Task: estimate the r2SCAN+rVV10 with independent particles and HSE06's gap result for Ag₂GeTe₃ [No. 9] (gap: HSE06, wavelength: 589, thickness: 500).
Answer: IPA optical dielectric constant 14.99